Computed values

At the PBEsol ΔSCF on r2SCAN+rVV10 geometries level, a surface O atom (bonded to Si, and to Ga of the adsorbate; 0.4 Å below the adsorbate-free surface's top heavy atom) beside the adsorbed product of the step Ga-O-H* + HfCl4 → Ga-O-HfCl3* + HCl (earlier: GaMe3 binds at O-H and loses Me as CH4, then H2O replaces the grafted group's Me with OH, releasing CH4 (twice)) on OH-terminated α-cristobalite SiO$_{2}$(101) bearing 4.9 single Si–OH groups per square nanometer (coverage = 0.61/nm2) (remark: its lab check passed, but had no case like this; the product may have lower forms) shows an O 1s binding energy (referenced to the vacuum level of the adsorbate-free surface, calibrated to one measured line) of 536.97 eV and an O 1s relative binding energy (substrate line set to zero) of -0.97 eV.

At the HSE06 ΔSCF on r2SCAN+rVV10 geometries level, an O atom (bonded to C and Hf; accepting an H bond from O; one of 4 alike) of intact adsorbed Hf(OEt)4 on hydroxylated α-Al2O3(0001), with 15.3 bridging OH per nm² (coverage 0.73 per nm²) (remark: its lab check passed, but had no case like this) shows an O 1s binding energy (referenced to the vacuum level of the adsorbate-free surface, calibrated to one measured line) of 535.75 eV and an O 1s relative binding energy (substrate line set to zero) of 1.60 eV.